## P-3m1 AgScSe2(0001) on R-3m RbTbS2(0001)
r2SCAN+rVV10 results
work of separation W_sep: 1.16 J m⁻²
shortest film–substrate distance: 2.40 angstrom
interfacial dipole: 3.63 eV